Simulation summary

PBEsol run on Al2AsSb (space group Pmn21), -4.5% uniaxial strain along [010] finished: distance from antimony to the furthest atom in its first coordination sphere = 2.631 Å, mean lateral strain ε_lat = 1.149 %
PBE run on Ta3Mn3Sb2 (space group Pmm2, no. 25), -2.4% biaxial strain in the (010) plane finished: distance from antimony to the furthest atom in its first coordination sphere = 3.007 Å, εzz (z normal to the (010) plane) = 1.617 %
PBEsol run on Ga2Al2SbAs3 (space group Amm2), +0.75% uniaxial strain along [010] finished: distance from antimony to the furthest atom in its first coordination sphere = 2.598 Å, mean lateral strain ε_lat = -0.188 %
PBE+D3(BJ) run on ordered Sb2S1.5Se1.5 (space group Pm, no. 6), -1.2% biaxial strain in the (001) plane finished: distance from antimony to the furthest atom in its first coordination sphere = 3.266 Å, εzz (z normal to the (001) plane) = 1.234 %
PBE run on InGaAsSb (space group Cm), +2% biaxial strain in the (010) plane finished: distance from antimony to the furthest atom in its first coordination sphere = 2.907 Å, εzz (z normal to the (010) plane) = -1.105 %
PBEsol run on ordered In0.5Ga0.5P0.5Sb0.5 (space group Cm, no. 8), -0.8% uniaxial strain along [001] finished: distance from antimony to the furthest atom in its first coordination sphere = 2.867 Å, mean lateral strain ε_lat = 0.272 %
PBEsol run on Al3As2Sb (space group Imm2, no. 44), +1.6% uniaxial strain along [100] finished: distance from antimony to the furthest atom in its first coordination sphere = 2.659 Å, mean lateral strain ε_lat = -0.420 %
r2SCAN run on In4N2PSb (space group Cm, no. 8), +1% biaxial strain in the (001) plane finished: distance from antimony to the furthest atom in its first coordination sphere = 2.833 Å, εzz (z normal to the (001) plane) = -1.223 %
PBE+D3(BJ) run on SbSeI (space group Pnma), -1.2% biaxial strain in the (100) plane finished: distance from antimony to the furthest atom in its first coordination sphere = 3.143 Å, εzz (z normal to the (100) plane) = 0.841 %
r2SCAN run on In5GaSb6 (space group C2/m, no. 12), at 1 GPa finished: distance from antimony to the furthest atom in its first coordination sphere = 3.078 Å, relative change in volume ΔV/V0 = -1.704 %
r2SCAN run on InGa4AlSb6 (space group Cm), -1.5% biaxial strain in the (001) plane finished: distance from antimony to the furthest atom in its first coordination sphere = 2.795 Å, εzz (z normal to the (001) plane) = 1.126 %
PBEsol run on In2AlAs2Sb (space group Imm2), -1.2% biaxial strain in the (010) plane finished: distance from antimony to the furthest atom in its first coordination sphere = 2.758 Å, εzz (z normal to the (010) plane) = 0.908 %
PBE run on Ba2Mn2Sb3Bi (space group Immm) finished: distance from antimony to the furthest atom in its first coordination sphere = 3.200 Å
rev-vdW-DF2 run on GaBNSb (space group Pmm2, no. 25), at 3 GPa finished: distance from antimony to the furthest atom in its first coordination sphere = 2.680 Å, relative change in volume ΔV/V0 = -7.838 %
PBEsol run on Bi3Sb (space group Pm, no. 6), +2.25% uniaxial strain along [001] finished: distance from antimony to the furthest atom in its first coordination sphere = 3.012 Å, mean lateral strain ε_lat = -0.362 %
PBE run on In5AlSb6 (space group Cm), +0.75% uniaxial strain along [010] finished: distance from antimony to the furthest atom in its first coordination sphere = 2.905 Å, mean lateral strain ε_lat = -0.269 %